Calculated properties

Compound & Symmetry & Theory & Density [g/cm³] & Energy above competing phases [meV/atom] & States at Fermi level [per eV per atom] \\
\hline
Zr₁₀Al₉C₁₆ & P6₃/mmc, hexagonal & PBEsol & 5.30 & 0 & 0.08 \\